| compound | symmetry | case | functional | remark | result | lab value |
|---|---|---|---|---|---|---|
| Pb2CoZnS4 | P4/mmm, No. 123 | at a pressure of 2 GPa | DFT-PBEsol | - | average volume per atom 23 Å³/atom | - |
| YScGa2N4 | Cm, No. 8 | at a pressure of 6 GPa | DFT-HSE06 | - | theoretical band gap E_g 2.5 eV | - |
| Al2NP | R3m | - | PBE+D3(BJ) | - | average volume per atom 15 Å³/atom | - |
| ScInGa2O6 | P-3m1 | - | DFT-PBEsol | doubtful: it includes the strain energy of another functional's geometry | ΔH_f -2.3 eV/atom | - |
| CuBiTe2 | Pnma, No. 62 | - | r²SCAN+D3(BJ) | - | theoretical minimum vertical band gap 0.759 eV | - |
| SnPtS4 | P-3m1 | +1.5% biaxial strain in the (0001) plane | PBE+D3(BJ) | - | electron effective mass 0.39 m_0 | - |
| LiCrS2 | C2/m, No. 12 | biaxially strained by -1.6% in the (001) plane | DFT-PBEsol | - | cell length a 5.727 angstrom; b-axis length 3.387 angstrom; lattice constant c 6.018 angstrom; density 3.501 g/cc; average nearest-neighbor distance ⟨d_NN⟩ 2.403 angstrom; d_min(S–first shell) 2.363 angstrom | unstrained LiCrS2 (ordered NiAs type, P-3m1): density 3.26 g/cm³ (X-ray density, X-ray diffraction) |
| Rb2Cs2Se3S3 | Cm, No. 8 | - | DFT-PBE | - | average volume per atom 36 Å³/atom | - |
| ZrTiSb2Br2 | - | two-dimensional structure | revPBE | doubtful | DOS near E_F (about ±0.2 eV) 0.666 states/eV per atom | - |
| Ni6GeSi | P4/mmm, No. 123 | biaxially strained by +1% in the (001) plane | DFT-PBEsol | - | perpendicular strain ε_⊥ along the (001) normal -1.062 % | - |
| Bi2InSbS6 | - | sheet | HSE06@PBE | doubtful | E_vac − E_CBM 4.6 eV | - |
| BeHgZn2Te4 | C2, No. 5 | +2.4% (001) biaxial strain, out-of-plane dimension fixed | HSE06@PBE | - | theoretical band gap E_g 1.5 eV | - |
| Mg2TiGeO6 | R3 | +1.6% uniaxial strain along [0001] | DFT-PBEsol | - | average volume per atom 10 Å³/atom | - |
| HfZrSe4 | - | two-dimensional structure, +2% equibiaxial in-plane strain | DFT-r2SCAN | - | E_vac − E_CBM 5.0 eV | - |
| In3GaP4 | Pmm2, No. 25 | - | DFT-PBEsol | - | shear modulus (VRH average) 36.16 GPa; aggregate Young's modulus Y (VRH) 92.59 GPa; ν_VRH 0.280; empirical-model Hv 5.459 GPa; longitudinal acoustic velocity (polycrystalline average) 5.043 km s⁻¹ | - |
| Sc2GeSiO7 | Cm, No. 8 | - | SevenNet-0+D3(BJ) (machine-learned potential) | - | average volume per atom 12 Å³/atom | - |